- dissociation of adsorbed CHNH₂ into adsorbed CNH₂ and H on the Co/Si-terminated CoSi(100) surface: harmonic transition-state theory on r2SCAN+rVV10//rev-vdW-DF2 (remark: the same calculation in rev-vdW-DF2 missed its lab check on barriers; the slab's lower magnetic state isn't used) log10 k_fwd (s⁻¹) at 200 °C 4.6, log10 k_fwd (s⁻¹) at 300 °C 6.2, log10 k_fwd (s⁻¹) at 400 °C 7.4, log10 of the backward rate constant in site⁻¹ s⁻¹ at 300 °C and unit coverages 11.3
- InGaZnO₄ in a low-density amorphous state at 4.75 g/cm³, O atom (bonded to 1 In and 2 Ga; 3.24 Å from the defect) at an O vacancy (charge 0; the missing O was bonded to 1 In and 1 Ga; nearest metals In at 1.6 Å, Ga at 1.6 Å, In at 3.2 Å, Zn at 3.6 Å and Ga at 3.8 Å): LAK on r2SCAN geometries (remark: such values missed their lab check; a learned potential made the glass) nuclear quadrupole coupling constant C_Q of ¹⁷O 4.83 MHz
- bare β-Si3N4(0001), C atom (bonded to H, 2 C and Ru; one of 8 alike) of intact adsorbed RuCp2, coverage 0.67 per nm²: HSE06 ΔSCF on r2SCAN+rVV10 geometries (remark: not checked against measurements; the surface is metastable, as it has a lower form; partly dissociated, with a bond stretched by over 18%) core-level C 1s binding-energy shift (relative to C bonded to H, 2 C and Ru in gaseous RuCp2) 1.35 eV
- epsilon-Ti₂N, (111) top surface, current along [10-1], single crystal with fully diffuse surfaces: r2SCAN + a Boltzmann size-effect model (remark: not checked against measurements; its bulk resistivity comes from a calculation that missed its lab check) thin-film resistivity at 295 K and 5 nm thickness 51.0 μΩ-cm, thin-film resistivity at 295 K and 10 nm thickness 40.6 μΩ-cm, thin-film resistivity at 295 K and 20 nm thickness 35.3 μΩ-cm
- NH₂ on Cp-precovered Mo(110) (2.3 Cp/nm²), 1.75 nm² cell: optB88-vdW//rev-vdW-DF2 (remark: the same calculation in rev-vdW-DF2 missed its lab check on clean surfaces) formation energy relative to NH₃(g) and H₂(g) -1.15 eV
- MoF adsorbed on Si-terminated tetragonal MoSi2(112) precovered with 12.1 F per nm², 1.24 nm² cell: RPBE//rev-vdW-DF2 (remark: the same calculation in rev-vdW-DF2 missed its lab check on clean surfaces; the surface itself rearranges; an adsorbed state may be short-lived; may include a further rebuilding of the surface) adsorption energy penalty vs. the clean surface (positive = weaker binding) 1.04 eV
- cobalt-doped HfO₂, monoclinic P21/c polymorph, 9.38% cation-site substitution, 4.69% of O sites vacant as compensation, stress-free, one quasi-random Hf29Co3O61 cell: HSE06 (remark: not checked against measurements) smallest pseudocubic lattice constant 5.134 Å, intermediate edge length of the pseudocubic cell 5.134 Å, longest pseudocubic lattice parameter 5.291 Å
- gaseous Ru(O)H⁻, triplet, anion of: hydridooxoruthenium: r2SCAN-D4//ωB97X-D3(BJ) (remark: the singlet is spin-contaminated, so the true gap is probably about twice this; a ground state's spin is unsure) E(singlet) − E(triplet) 0.29 eV
- LiRuIn₂ (space group Fm-3m, No. 225): RPBE (remark: not checked against measurements) (ħω_p)² 32.4 eV²
- the reaction CH3C(C)CC(CH2)CH2* + O* → CH3C(C)CC(CH)CH2* + OH* on Ru(10-15): RPBE//rev-vdW-DF2 (remark: not checked against measurements) reaction energy with each species adsorbed separately 0.35 eV
- 180° ferroelectric domain wall lying in the (10-10) plane of wurtzite GaN, the zigzag inversion boundary IDB*, at +4% biaxial strain across the polar axis: LDA on r2SCAN+rVV10 geometries (remark: not checked against measurements) E_DW 270.9 mJ/m², DW migration barrier (whole wall, one step) 418.9 mJ/m²
- interstitial N at the coincidence interface of Al-terminated θ-CuAl2(001) with Ti(0001), most stable interstitial site, one solute atom per 1.08 nm², matched at 3:15 surface cells, rotated by 15°, Ti strained by 0.1% and -3.6%: r2SCAN (remark: not checked against measurements; an idealized interface, with no sites tried inside the Ti; the partner has distorted; the host has moments that may be an artifact; the interface was relaxed in a higher electronic state) interstitial segregation energy with respect to bulk CuAl₂ (negative if segregation is exothermic) -1.91 eV